First-principles data

Within r2SCAN, a neutral carbon vacancy defect in CsCO3 in R-3c (40-atom simulation cell) is found to have a largest on-site spin moment of 0.241 μB. Within HSE06, potassium incorporated on the lanthanum sublattice in LaNi2O4 in C2/c (site fraction 1/4) (remark: doubtful: it includes the strain energy of another functional's geometry) is found to have an energy of substitution of 6.5 eV. Within optB88-vdW, gallium incorporated on the palladium sublattice (11-fold site) in Pd2Ge in P31m (site fraction 1/18) is found to have a near-Fermi-level density of states (DOS, window half-width ≈ 0.4 eV) of 0.225 states/eV per atom. A neutral zirconium-on-antimony antisite in Zr10AlSnSb4 in C2 (32-atom supercell, referenced to the pure elements) was studied in HSE06 (remark: doubtful: it includes the strain energy of another functional's geometry), where its E_f equals 3.2 eV. A neutral Ti vacancy (14-fold site) in Ti6CoGa2 in P-62m (27-atom cell) was studied in HSE06, where its near-Fermi-level density of states (DOS, window half-width ≈ 0.4 eV) equals 0.732 states/eV per atom. ScSbSe3 in P21/m was studied in GLLB-SC, where its harmonic mean of the directional hole effective masses equals 0.729 mₑ. The (0001) surface of Fe3Co4Ge2 in P-3m1 (film thickness 22.1 Å) was studied in PBEsol+DMFT, where its highest long-lived on-site d-electron moment in the paramagnetic (PM) phase equals 2.693 μB and its largest instantaneous d-shell magnetic moment equals 2.826 μB. PtInF6 in C2/m was studied in optB88-vdW (remark: doubtful: a missing or small moment may come from starting with too little spin, or none), where its near-Fermi-level density of states (DOS, window half-width ≈ 0.4 eV) equals 0.345 states/eV per atom. The (110) surface of AuAg4Zn4 in I4/mmm (6.2 Å film) was studied in AM05 (remark: doubtful), where its workfunction equals 4.1 eV. Within MS0, the (100) surface of ScRuCoP2 in I-4m2 (film thickness 3.8 Å) is found to have a workfunction of 4.3 eV. The (001) surface of FePd3Cu in Cmcm (film thickness 7.7 Å) was studied in MACE-MPA-0 (machine-learned potential), where its surface energy γ equals 1.6 J m-2. The (111) surface of Hf6Zr2N in Fm-3m (film thickness 15.4 Å) was studied in r2SCAN, where its near-Fermi-level density of states (DOS, window half-width ≈ 0.2 eV) equals 1.169 states/eV per atom. Rhodium incorporated on the bismuth sublattice in Bi2Si3O9 in P6_3/m (site fraction 1/4) was studied in r2SCAN, where its calculated widest band gap in the vicinity of the Fermi level equals 2.007 eV and its calculated highest occupied to lowest unoccupied eigenvalue gap equals 2.007 eV. Within HSE06, CrRh in Cmmm is found to have a calculated electronic band gap of 0.0 eV. A neutral Fe vacancy (site 2 of 3) in Mn2Fe3Ga3 in Pmmm (32-atom cell, from the pure elements) was studied in PET-OMat-S (machine-learned potential), where its E_f equals 1.4 eV. Within PBEsol, antimony incorporated on the selenium sublattice (site 1 of 6) in a sheet of WMo4S4Se6 (site fraction 1/12) is found to have a lattice constant a of 3.222 Å, a b of 27.77 Å, a separation of the outermost nuclei along the surface normal of 3.867 Å, an average nearest-neighbor distance at the 3-coordinate dopant site of 2.774 Å and a ΔA_atom/A_atom of -0.044 %. Mn4Co5Ni in P4/mmm was studied in PBEsol, where its near-Fermi-level density of states (DOS, window half-width ≈ 0.4 eV) equals 1.209 states/eV per atom, its DOS spin polarization near E_F equals 17.35 % and its largest on-site spin moment equals 2.715 μB. Within HSE12, silicon monotelluride in Cmc2_1 is found to have a calculated widest band gap in the vicinity of the Fermi level of 1.210 eV and a calculated highest occupied to lowest unoccupied eigenvalue gap of 1.210 eV. Experiment gives SiTe (amorphous) an optical gap of 1.24 eV (mobility edge to mobility edge transition, pump-probe reflectivity). CoCuSn4 in P4/mmm was studied in HSE06, where its near-Fermi-level density of states (DOS, window half-width ≈ 0.2 eV) equals 0.310 states/eV per atom. Within HSE06, the neutral oxygen interstitial in Ga6NP5 in C222 (24-atom supercell, referenced to the pure elements) (remark: doubtful: it includes the strain energy of another functional's geometry) is found to have an E_f of -1.1 eV. The (10-11) surface of Co2ZnSn4 in R-3m (10.8 Å film) was studied in MACE-MPA-0 (machine-learned potential), where its surface energy γ equals 0.8 J m-2. A neutral molybdenum-on-platinum antisite in Mo3Co2PtAl2 in Pm (32-atom simulation cell) was studied in PBEsol, where its near-Fermi-level density of states (DOS, window half-width ≈ 0.4 eV) equals 0.975 states/eV per atom, its DOS spin polarization near E_F equals -1.69 % and its largest on-site spin moment equals 0.141 μB. A neutral strontium vacancy defect in SrCuCrS3 in P2_1/m (24-atom simulation cell) was studied in SOGGA (remark: doubtful: the moment doesn't fit the electron count, so bands are partly filled on this k-mesh), where its total magnetic moment per cell equals 10.67 μB and its largest on-site spin moment equals 2.843 μB. Silicon incorporated on the phosphorus sublattice (site 5 of 7) in Ga2Al5P7 in R3m (site fraction 1/21) was studied in PET-OMat-S (machine-learned potential), where its energy of substitution equals 2.5 eV.